{"compound": "C4La3Rh", "space_group": "C2/m, monoclinic", "method": "DFT (r2SCAN)", "EFG V_zz (Rh) [×10²¹ V/m²]": -19.8, "EFG asymmetry parameter η at the Rh site": 0.24}